{"compound": "SbAlPAs", "space_group": "Pmn2_1, orthorhombic", "method": "PET-OMat-S (machine-learned potential)", "lowest optical phonon at the zone centre (negative if imaginary) [cm⁻¹]": 47.82}
{"compound": "BaSi2", "space_group": "P-3m1, trigonal", "system": "at the lattice parameters of CaSi2", "method": "GGA-PBE", "lowest optical phonon at the zone centre (negative if imaginary) [cm⁻¹]": 173.9}
{"compound": "SnPbCl6", "space_group": "R3, rhombohedral", "method": "PBE+D3(BJ)", "lowest optical phonon at the zone centre (negative if imaginary) [cm⁻¹]": 37.90, "mean electronic relative permittivity": 3.590, "long-wavelength refractive index (mean over directions)": 1.895}
{"compound": "Si5C4Ge", "space_group": "R3m", "method": "PET-MAD-S 1.6 (machine-learned potential)", "lowest optical phonon at the zone centre (negative if imaginary) [cm⁻¹]": 47.13}
{"compound": "AsSbSTe2", "space_group": "R3m", "method": "SevenNet-0+D3(BJ) (machine-learned potential)", "lowest optical phonon at the zone centre (negative if imaginary) [cm⁻¹]": 35.94}
{"compound": "Sc2CdS4 thiospinel", "method": "GGA-PBEsol", "lowest optical phonon at the zone centre (negative if imaginary) [cm⁻¹]": 82.17, "birefringence (extraordinary less ordinary index)": 0.000}
{"compound": "Cu2AgPt", "space_group": "C2/m, monoclinic", "method": "SevenNet-0 (machine-learned potential)", "lowest optical phonon at the zone centre (negative if imaginary) [cm⁻¹]": 80.99}
{"compound": "Ga2PAs", "space_group": "Pmn2_1, orthorhombic", "system": "biaxially strained by -1% in the (001) plane", "method": "GFN1-xTB (tight binding)", "lowest optical phonon at the zone centre (negative if imaginary) [cm⁻¹]": 60.93}